Within PET-MAD-S 1.6+D3(BJ) (machine-learned potential), Sc4YN5 (space group #139) (remark: without LO-TO splitting) is found to have a highest zone-center phonon of 644 cm-1. Within PBEsol, Al2PAs (space group Pmn21) (remark: without LO-TO splitting) is found to have a highest zone-center phonon of 426 cm-1.